First-principles data

cubic Cr$_3$Sn [Pm$\bar{3}$n] was studied in PBEsol, where its N(E) within ~0.2 eV of E$_F$ equals 0.966 states/eV per atom, its G$_{Hill}$ equals 95.83 GPa, its VRH-averaged elastic modulus E equals 250.7 GPa, its elastic tensor component C$_{11}$ equals 361.7 GPa, its elastic tensor component C$_{12}$ equals 145.9 GPa and its elastic tensor component C$_{44}$ equals 88.53 GPa.
Within rVV10, AgSnBi [I4mm] is found to have a N(E) within ~0.2 eV of E$_F$ of 0.462 states/eV per atom, a G$_{Hill}$ of 5.09 GPa, a VRH-averaged elastic modulus E of 14.77 GPa, an elastic tensor component C$_{11}$ of 68.00 GPa, an elastic tensor component C$_{12}$ of 45.60 GPa and an elastic tensor component C$_{13}$ of 44.46 GPa.
Within v2-sregTM, tetragonal BaMnP [P4/nmm] is found to have a N(E) within ~0.2 eV of E$_F$ of 0.532 states/eV per atom, a spin polarisation near the Fermi level of -12.36 % and a maximum local spin moment of 1.689 μB.
Within r²SCAN, trigonal Rb2RuF6 [P-3m1, #164] is found to have a N(E) within ~0.2 eV of E$_F$ of 0.602 states/eV per atom, a spin polarisation near the Fermi level of -100 % and a maximum local spin moment of 1.324 μB.
Within LDA, cubic Sn$_2$C [Fm$\bar{3}$m] is found to have a N(E) within ~0.2 eV of E$_F$ of 0.263 states/eV per atom and a mean carrier speed at the Fermi energy of 7.564 10⁵ m/s.
Within r²SCAN, orthorhombic Sc$_2$GaSb [Cmcm] (uniaxial strain ε = -3.6% along [001]) is found to have a N(E) within ~0.2 eV of E$_F$ of 0.457 states/eV per atom, a total energy per atom referenced to zero strain of 8.987 meV per atom and a uniaxial stress σ (positive in tension) of -3.167 GPa.
Within PBEsol, cubic zinc polonide (ZnPo) [Fm$\bar{3}$m] is found to have a N(E) within ~0.2 eV of E$_F$ of 0.553 states/eV per atom, a mean carrier speed at the Fermi energy of 7.791 10⁵ m/s, a G$_{Hill}$ of 19.51 GPa, a VRH-averaged elastic modulus E of 52.57 GPa, an energy relative to zinc blende of 164.5 meV per atom and a Hill-averaged Poisson ratio of 0.347.
Within LDA, rhombohedral SnNS$_3$ [R$\bar{3}$] (remark: doubtful) is found to have a N(E) within ~0.2 eV of E$_F$ of 0.246 states/eV per atom.
Within PBEsol, orthorhombic SrCaIrPtSn$_4$ [Amm2] (-0.5% biaxial strain parallel to (001)) is found to have a N(E) within ~0.2 eV of E$_F$ of 0.387 states/eV per atom, a total energy per atom referenced to zero strain of 0.597 meV per atom and an average in-plane normal stress (+ tensile, − compressive) of -0.880 GPa.
Within HSE06, hexagonal La$_2$AuCdSi$_2$ [P$\bar{6}$m2] (lattice fixed to that of La$_2$AuZnSi$_2$) is found to have a N(E) within ~0.2 eV of E$_F$ of 0.552 states/eV per atom.
1T-TiS2 [P-3m1] (+1% uniaxial strain along [0001]) was studied in LDA, where its N(E) within ~0.2 eV of E$_F$ equals 0.228 states/eV per atom, its mean carrier speed at the Fermi energy equals 3.771 10⁵ m/s, its total energy per atom referenced to zero strain equals 0.328 meV per atom and its uniaxial stress σ (positive in tension) equals 0.619 GPa.
Within r²SCAN, tetragonal CdTi$_2$Mo [P4/mmm] is found to have a N(E) within ~0.2 eV of E$_F$ of 0.864 states/eV per atom and a mean carrier speed at the Fermi energy of 3.061 10⁵ m/s.